Calculations on AuAg2RbS2 (C2/m, No. 12) ((010) in-plane biaxial strain of +1.6%, no out-of-plane cell relaxation) with r²SCAN yield an avg. NN distance r_NN of 2.568 Å, a shortest Rb–neighbor distance in the first coordination shell of 3.599 Å and a longest center-to-vertex distance in the Rb coordination polyhedron of 4.224 Å.
With AK13, we obtain for KTlO2 (P63/mmc) (on the lattice of KInO2) a computed minimum direct energy gap of 2.234 eV.
Calculations on Al3Hf6CN2 (C2/m, No. 12) with r²SCAN (remark: without LO-TO splitting) yield a highest phonon wavenumber at q = 0 (without LO–TO splitting) of 637 cm⁻¹.
With PBEsol+DMFT, we obtain for NiTiGe (P4/nmm, No. 129) a largest long-lived d-shell local moment in the paramagnetic state of 0.100 μ_B, a maximum short-time (τ = 0) d-shell moment of 1.618 μ_B and a mass enhancement factor of 1.311.
With vdW-DF-cx, we obtain for Rh3FeMn2Zr6 (Cmmm, No. 65) (remark: doubtful: it includes the strain energy of another functional's geometry) a formation energy referenced to the P4/mmm phases of Zr2MnRh and Zr2FeRh of 1.466 meV atom⁻¹.
With r²SCAN, we obtain for ScInW2O8 (P-3m1) (at 2 GPa) (remark: without LO-TO splitting) a highest phonon wavenumber at q = 0 (without LO–TO splitting) of 1026 cm⁻¹.
Calculations on Ti2ZrYP2 (I4mm, No. 107) with r²SCAN yield a density of electronic states g(E) within roughly 0.2 eV on either side of the Fermi level of 0.716 states/eV per atom, a shear modulus (VRH average) of 79.88 GPa, an E_Hill of 198.3 GPa, a C11 of 202.4 GPa, a C12 of 108.9 GPa and a C13 of 73.95 GPa.
Calculations on RhFrF6 (R-3, No. 148) with BEEF-vdW yield a density of electronic states g(E) within roughly 0.2 eV on either side of the Fermi level of 0.961 states/eV per atom, a spin polarization near E_F of -100 % and a maximum local spin moment of 1.179 μ_B.